r2SCAN meta-GGA run on NiPt₃Co₂ (space group P1) finished: theoretical bandgap = 0.0 eV
PET-OMat-S (machine-learned potential) run on Ca4PdN2 (space group Cmcm), Ba substituting for Ca (4-fold site), 1 in 16 finished: substitution energy E_sub = 0.8 eV
HSE06 hybrid DFT run on HfSbTe (space group Immm), (100) slab, d_slab = 7.7 Å finished: electron work function = 4.3 eV
MACE-MPA-0 (machine-learned potential) run on wollastonite-type calcium metagermanate, Te substitutional on Ge (Te_{Ge}) (site 2 of 3), sublattice concentration 1/6 finished: substitution energy E_sub = 2.5 eV
DFT-LDA run on NaInGe2O6 (space group C2/c), neutral F interstitial, 40-atom cell, from the pure elements (remark: doubtful: it includes the strain energy of another functional's geometry) finished: formation energy = -0.1 eV
BEEF-vdW run on PbCu₁₂Pt₄Sr₈As₁₅ (space group I4̄m2) finished: density of states within about 0.4 eV of the Fermi energy = 0.378 states/eV per atom
DFT (PBEsol) run on AlZn₂AuLa₄ (space group C2/m) finished: atomic volume = 26 Å^3/atom
r2SCAN meta-GGA run on CrLiK₂F₆ (space group Fm3̄m), Pt substitutional on Cr (Pt_{Cr}), sublattice concentration 1/4 finished: maximum atom-resolved spin moment = 2.841 Bohr magnetons
r2SCAN+D3(BJ)+SOC run on TaZrHf₂S₈ (space group P2/m), Nb substitutional on Hf (Nb_{Hf}) (site 1 of 2), sublattice concentration 1/4 finished: substitution energy E_sub = 2.2 eV
HISS run on AuCa₆Sb₂ (space group P6̄2m) (remark: doubtful: the k-mesh, or the interpolation on it, may be too coarse) finished: density of states within about 0.2 eV of the Fermi energy = 0.138 states/eV per atom
r2SCAN+rVV10 run on Co₄Rh₃ (space group R3̄m), (112̄0) slab, d_slab = 6.5 Å finished: electron work function = 4.5 eV
r2SCAN meta-GGA run on ordered Hf₁.₅Zr₀.₅V₂C₃N (space group Pm) finished: theoretical bandgap = 0.0 eV
r2SCAN+D3(BJ) run on HfSbTe₄ (space group C2/m) finished: a-axis lattice constant = 15.12 Å, b = 3.932 Å, cell length c = 7.373 Å, calculated density = 7.002 g/cm3, average distance from each atom to its closest neighbor = 2.905 Å, lattice parameter β (conventional cell) = 118.7 degrees
HSE06 hybrid DFT run on RhMo₂Ti₂ (space group I4/mmm) finished: theoretical bandgap = 0.0 eV
DFT (PBEsol) run on InSc₂Se (space group P6₃/mmc) finished: density of states within about 0.2 eV of the Fermi energy = 0.588 states/eV per atom, polycrystalline shear modulus in the Voigt-Reuss-Hill approximation = 41.26 GPa, VRH Young's modulus = 104.8 GPa, elastic tensor component C11 = 113.2 GPa, elastic tensor component C12 = 44.64 GPa, elastic tensor component C13 = 61.32 GPa
DFT-LDA run on ZrRb₂Br₅Cl (space group I4mm) (remark: doubtful: it includes the strain energy of another functional's geometry) finished: enthalpy of formation = -1.9 eV atom⁻¹